[r²SCAN+rVV10] MnInZrTe3 (Cmcm): mean Bader basin volume (Mn) = 14.7 Å³, mean Bader basin volume (In) = 27.1 Å³, mean Bader basin volume (Zr) = 15.9 Å³, mean Bader basin volume (Te) = 36.7 Å³
[DFT (r2SCAN)] UNi2SiC (Cmcm): mean Bader basin volume (U) = 17.7 Å³, mean Bader basin volume (Ni) = 12.0 Å³, mean Bader basin volume (Si) = 13.0 Å³, mean Bader basin volume (C) = 10.7 Å³
[r²SCAN+rVV10] GaSn4Te5 (Immm): mean Bader basin volume (Ga) = 20.5 Å³, mean Bader basin volume (Sn) = 25.1 Å³, mean Bader basin volume (Te) = 36.4 Å³
[DFT (r2SCAN)] Ti₆MnP₂ (P-62m, #189): mean Bader basin volume (Ti) = 11.6 Å³, mean Bader basin volume (Mn) = 21.3 Å³, mean Bader basin volume (P) = 21.9 Å³
[DFT (r2SCAN)] Sc₆PtAu₅ (Immm, #71): mean Bader basin volume (Sc) = 10.8 Å³, mean Bader basin volume (Pt) = 28.2 Å³, mean Bader basin volume (Au) = 27.2 Å³
[r²SCAN+rVV10] Mg₂Ga₂Se₅ (P-3m1, #164): mean Bader basin volume (Mg) = 5.9 Å³, mean Bader basin volume (Ga) = 14.8 Å³, mean Bader basin volume (Se) = 33.5 Å³
[r²SCAN+rVV10] PbSn5Cl12 (C2/m): mean Bader basin volume (Pb) = 24.1 Å³, mean Bader basin volume (Sn) = 22.9 Å³, mean Bader basin volume (Cl) = 32.1 Å³
[DFT (r2SCAN)] ScCoGa₂ (Cmcm, #63): mean Bader basin volume (Sc) = 11.2 Å³, mean Bader basin volume (Co) = 15.7 Å³, mean Bader basin volume (Ga) = 17.1 Å³
[r²SCAN+rVV10] CaIn₂Te₄ (Cccm, #66): mean Bader basin volume (Ca) = 16.2 Å³, mean Bader basin volume (In) = 21.7 Å³, mean Bader basin volume (Te) = 43.5 Å³
[DFT (r2SCAN)] Hf₆PtZn₅ (Immm, #71): mean Bader basin volume (Hf) = 15.9 Å³, mean Bader basin volume (Pt) = 25.8 Å³, mean Bader basin volume (Zn) = 18.4 Å³
[DFT (r2SCAN)] Ag3GaS3 (P21/c): mean Bader basin volume (Ag) = 19.7 Å³, mean Bader basin volume (Ga) = 12.2 Å³, mean Bader basin volume (S) = 24.3 Å³
[DFT (r2SCAN)] Bi₃InMo₂O₁₂ (C2/c, #15): mean Bader basin volume (Bi) = 17.8 Å³, mean Bader basin volume (In) = 12.4 Å³, mean Bader basin volume (Mo) = 10.1 Å³, mean Bader basin volume (O) = 14.3 Å³
[r²SCAN+rVV10] La6GeP4 (Cmcm): mean Bader basin volume (La) = 25.0 Å³, mean Bader basin volume (Ge) = 40.9 Å³, mean Bader basin volume (P) = 32.5 Å³
[DFT (r2SCAN)] Ti₃WC₄ (I4/mmm, #139): mean Bader basin volume (Ti) = 7.7 Å³, mean Bader basin volume (W) = 11.2 Å³, mean Bader basin volume (C) = 11.6 Å³
[DFT (r2SCAN)] ZrMnRh₂ (Fm-3m, #225): mean Bader basin volume (Zr) = 12.4 Å³, mean Bader basin volume (Mn) = 11.8 Å³, mean Bader basin volume (Rh) = 19.7 Å³
[DFT (r2SCAN)] L12 YPt₃ (Pm-3m, #221): mean Bader basin volume (Y) = 12.1 Å³, mean Bader basin volume (Pt) = 18.9 Å³
[r²SCAN+rVV10] La5Sn2NTe (P4/mmm): mean Bader basin volume (La) = 25.1 Å³, mean Bader basin volume (Sn) = 46.5 Å³, mean Bader basin volume (N) = 14.5 Å³, mean Bader basin volume (Te) = 48.4 Å³
[r²SCAN+U] Fe(H₂PO₄)₃ (R-3c, #167): mean Bader basin volume (Fe) = 7.5 Å³, mean Bader basin volume (H) = 2.2 Å³, mean Bader basin volume (P) = 2.8 Å³, mean Bader basin volume (O) = 16.7 Å³
[r²SCAN+rVV10] TlTaOBr2Cl2 (C2): mean Bader basin volume (Tl) = 28.6 Å³, mean Bader basin volume (Ta) = 10.7 Å³, mean Bader basin volume (O) = 14.4 Å³, mean Bader basin volume (Br) = 33.1 Å³, mean Bader basin volume (Cl) = 28.5 Å³
[DFT (r2SCAN)] ZrNiRhZn (F-43m, #216): mean Bader basin volume (Zr) = 12.6 Å³, mean Bader basin volume (Ni) = 14.4 Å³, mean Bader basin volume (Rh) = 19.2 Å³, mean Bader basin volume (Zn) = 12.8 Å³
[DFT (r2SCAN)] HfCo₅ (P6/mmm, #191): mean Bader basin volume (Hf) = 13.8 Å³, mean Bader basin volume (Co) = 12.5 Å³
[DFT (r2SCAN)] Hf₂Si (P6₃/mmc, #194): mean Bader basin volume (Hf) = 16.2 Å³, mean Bader basin volume (Si) = 22.2 Å³
[r²SCAN+rVV10] Cs₂Gd₇SiCl₁₈ (R-3, #148): mean Bader basin volume (Cs) = 38.0 Å³, mean Bader basin volume (Gd) = 17.1 Å³, mean Bader basin volume (Si) = 30.5 Å³, mean Bader basin volume (Cl) = 32.4 Å³
[DFT (r2SCAN)] Ba₆Ir₂Au (P-31m, #162): mean Bader basin volume (Ba) = 41.1 Å³, mean Bader basin volume (Ir) = 44.7 Å³, mean Bader basin volume (Au) = 53.5 Å³
[DFT (r2SCAN)] BaCa₃Mg₄ (P4/mmm, #123): mean Bader basin volume (Ba) = 34.2 Å³, mean Bader basin volume (Ca) = 19.2 Å³, mean Bader basin volume (Mg) = 44.9 Å³
[DFT (r2SCAN)] Au₂NbGa (P4/mmm, #123): mean Bader basin volume (Au) = 20.2 Å³, mean Bader basin volume (Nb) = 14.4 Å³, mean Bader basin volume (Ga) = 13.6 Å³
[DFT (r2SCAN)] Fe₂Al (I4₁/amd, #141): mean Bader basin volume (Fe) = 14.4 Å³, mean Bader basin volume (Al) = 8.5 Å³
[DFT (r2SCAN)] Y₂Rh₃IrGe₄ (P-4m2, #115): mean Bader basin volume (Y) = 15.4 Å³, mean Bader basin volume (Rh) = 18.6 Å³, mean Bader basin volume (Ir) = 21.2 Å³, mean Bader basin volume (Ge) = 16.6 Å³
[DFT (r2SCAN)] YNiPb (Pnma, #62): mean Bader basin volume (Y) = 16.3 Å³, mean Bader basin volume (Ni) = 18.8 Å³, mean Bader basin volume (Pb) = 28.2 Å³
[DFT (r2SCAN)] BaSb₂O₆ (Fddd, #70): mean Bader basin volume (Ba) = 25.0 Å³, mean Bader basin volume (Sb) = 9.5 Å³, mean Bader basin volume (O) = 15.8 Å³
[DFT (r2SCAN)] HfPt₄Zn₂Ga (P4/mmm, #123): mean Bader basin volume (Hf) = 11.6 Å³, mean Bader basin volume (Pt) = 19.6 Å³, mean Bader basin volume (Zn) = 10.9 Å³, mean Bader basin volume (Ga) = 11.2 Å³
[DFT (r2SCAN)] Mo₃Mn₃B₈ (Pmm2, #25): mean Bader basin volume (Mo) = 11.6 Å³, mean Bader basin volume (Mn) = 9.2 Å³, mean Bader basin volume (B) = 7.7 Å³